DFT results

Within r²SCAN+U, Ca2CrNbO6 in P21/c is found to have a bulk modulus of 182 GPa.
Within r²SCAN+rVV10, Al2Se in No. 164 is found to have a bulk modulus of 64 GPa.